Computed values

1. In3Te (space group Imma, orthorhombic): r2SCAN+rVV10 ε_2^inter(3 eV) 13, ε_2^inter(5 eV) 4.7
2. Dy3Sc2S7 (space group C2/m, monoclinic): DFT-r2SCAN ε_2^inter(3 eV) 0.97, ε_2^inter(5 eV) 7.9
3. Co2RhIr2 (space group P-3m1, trigonal): DFT-r2SCAN ε_2^inter(3 eV) 18, ε_2^inter(5 eV) 5.5
4. Pt2ZnAl (space group P4/mmm, tetragonal): DFT-r2SCAN ε_2^inter(3 eV) 13, ε_2^inter(5 eV) 5.9